First-principles data

According to HSE06, N substituting for C (N_C) in 10H-carborundum (P3m1, trigonal) (site 1a at 0 0 0.68) has a transition level above valence band (+1/0) of 2.84 eV and a transition level below conduction band (+1/0) of 0.07 eV. In the lab, SiC (4H, P63mc) shows a defect level below the conduction band of 87 meV, or 0.087 eV (single crystal, for N, donor, cubic site, thermal activation energy, Hall effect). In the lab, SiC (phase not stated) shows a defect level below the conduction band of 0.07 eV (for N, donor).

According to DD-RSH-CAM, the I self-interstitial (I_i) in orthorhombic sodium lead iodide Na2PbI4 (Cmmm, orthorhombic) has a transition level above valence band (+1/0) of 1.75 eV, a transition level below conduction band (+1/0) of 2.64 eV, a transition level above valence band (0/-1) of 2.85 eV and a transition level below conduction band (0/-1) of 1.55 eV.

At the HSE06 level, S substituting for F (S_F) in podlesnoite (BaCa2(CO3)2F2) shows a transition level above valence band (+3/+2) of 0.57 eV, a transition level below conduction band (+3/+2) of 6.21 eV, a transition level above valence band (+2/+1) of 0.82 eV, a transition level below conduction band (+2/+1) of 5.96 eV, a transition level above valence band (+1/0) of 2.52 eV and a transition level below conduction band (+1/0) of 4.26 eV.

At the r2SCAN+rVV10 with HSE06 band edges level, Se on Zn's site in Zn3TeSe2 (Cc) (site 4a at 0.03 0.41 0.02) shows a transition level above valence band (-1/-2) of 1.61 eV and a transition level below conduction band (-1/-2) of 0.66 eV.